Computed values

formula	space group	system	theory	remark	electron affinity χ [eV]
CuAuSeS3(001) surface	P21/m, #11	outermost layer S, subsurface Cu, from the bulk band edges	r²SCAN	-	4.72
K2Te	Fm-3m	(110) surface, ending in K2Te over K2Te, from the bulk band edges	HSE06	-	1.73
C16H14N2O4Pb	C2/c	(110) surface, ending in half a plane of H over H, from the bulk band edges	r²SCAN+rVV10	-	2.74
BaMo(BO3)2(100) surface	P-1, #2	outermost layer half a plane of O, subsurface B, O, half a plane of O and BaMo, from the bulk band edges	HSE06	-	4.27
thulium pentaphosphide (TmP5)	P21/m, #11	(010) facet, outermost layer half a plane of TmP, subsurface P, from the bulk band edges	r²SCAN	4f levels left out	4.57
Ba3(CO3)Cl4	Pnma	(010) surface, ending in Cl over Ba and O, from the bulk band edges	r²SCAN	-	0.32
SrMgSbF(102) surface	P4/nmm, #129	outermost layer MgF, subsurface Sb, from the bulk band edges	HSE06	-	2.48
Y2CuO4(100) surface	Cmce, #64	outermost layer half a plane of CuO2, subsurface Y, from the bulk band edges	r²SCAN	-	5.38
BaPr2ZnO5(112) surface	I4/mcm, #140	outermost layer half a plane of Zn2O2, subsurface O, from the bulk band edges	HSE06	4f levels left out	1.12
Cu2ZnSiSeS3(010) surface	Cm, #8	outermost layer CuS, subsurface ZnSiSeS, from the bulk band edges	HSE06	-	3.92
hexagonal antiperovskite Ba3SbN(10-11) surface	-	outermost layer half a plane of N, subsurface 2 Ba, from the bulk band edges	r²SCAN+rVV10	-	1.37
AgGaSeS	I212121	(110) surface, ending in S over AgGa, from the bulk band edges	r²SCAN	-	4.68